First-principles data

Q: What does r²SCAN give for K7Sr2Ni (C2/m, monoclinic)?
A: The largest atomic moment is 0.39 μB, the magnetisation is 0.00 T and the size of the spin polarisation at Fermi level is 0.0 %.

Q: What does HSEsol give for TlInCl4 (P2/c, monoclinic)?
A: The calculated band gap is 3.82 eV.